First-principles data

DFT-r2SCAN gives LiMgIn in I4mm, no. 107 a width of the energy window where the principal components of Re ε differ in sign of 0.40 eV, a CIELAB chroma C*_ab of 7, a lightness in CIE L*a*b* colour space of 87, a red–green coordinate a* of -1, a CIELAB b* of -7 and a minimum plasma energy over polarizations of 2.67 eV.
DFT-r2SCAN predicts that KBa4Sb3O in I4/mcm has an ε_∞ (r2SCAN) of 6.96.